Within DFT (PBEsol), a (0001)-oriented Fe2O3 surface (R-3c) (6.6 Å slab) is found to have a mean nearest-neighbour distance of 1.847 Å, a distance between the top and bottom atomic planes of the slab of 5.149 Å and a shortest nearest-neighbor distance of 1.813 Å.
An In-on-Si substitution in ordered MgGe0.5Si0.5O3 (R3) (substitution level 1/4) was studied in PET-OMat-S (machine-learned potential), where its energy of substitution equals 5.37 eV.
Within DFT (PBE), the (010) surface of SnSiGe (Cm) (4.2 Å film, hydrogen-capped) is found to have a γ (relative to bulk and molecular H2) of 0.263 J/m2.
When bulk C (diamond, Fd-3m) is measured, the smallest direct gap is 7.12 eV (single crystal, 133 K, reflectance). Within non-SCC DFTB+LJ (tight binding), a (110)-oriented surface of cubic diamond (C) (film thickness: 10.1 Å, termination: H) is found to have a calculated minimum direct band gap of 8.063 eV.
A neutral In-on-Al antisite in InAlO3 (P63/mmc) (30-atom supercell, referenced to the pure elements) was studied in DFT (r2SCAN) (remark: doubtful: it includes the strain energy of another functional's geometry), where its energy of formation equals 4.12 eV.
Within DFT (PBEsol), LiPdGaCl6 (P-31c) is found to have a unit-cell parameter a of 6.089 Å and a c lattice constant of 10.94 Å.
Within PBEsol+D3, Cd2ZnTe3 (Pm) is found to have a direction-averaged hole mass mh (harmonic mean) of 0.193 m0.
Within DFT (r2SCAN), a film with its surfaces parallel to the (111) planes of In (ca. 9 Å thick, outermost indium exchanged for antimony) (remark: doubtful) is found to have a workfunction of 4.08 eV.
A Sn-on-Ga substitution in A15 Nb3Ga (substitution level 1/8) was studied in DFT (PBE), where its unit-cell parameter a equals 5.194 Å, its average bond length at the dopant site (12 nearest neighbors) equals 2.964 Å and its relative change in mean atomic volume equals 1.106 %.
As measured, bulk PbS (rocksalt, Fm-3m) has a smallest direct gap of 0.41 eV (300 K, direct). Within WC, a (001)-oriented B1 PbS surface (17.7 Å slab) is found to have a calculated minimum direct band gap of 0.962 eV.
Within PBEsol+D3(BJ), a film with its surfaces parallel to the (111) planes of LiZn (ca. 11 Å thick, outermost lithium exchanged for gold) is found to have a workfunction of 4.48 eV.
Ta3Hf2MnSb2 (Pm) was studied in DFT (PBE), where its Mn–neighbour distance averaged over the 2 closest atoms equals 2.610 Å and its Hf–neighbour distance averaged over the 2 closest atoms equals 2.651 Å.